Computed values

Compound  Space group  Functional  Remark  Result
SrPbFeBiO6  F-43m  SCAN  not the ground state  density of states within about 0.2 eV of the Fermi level 0.107 states/eV per atom; spin polarisation near the Fermi level 44.84 %; largest spin moment on one atom 2.872 μB
CuAl3  Pm-3n  PBEsol  -  density of states within about 0.2 eV of the Fermi level 0.397 states/eV per atom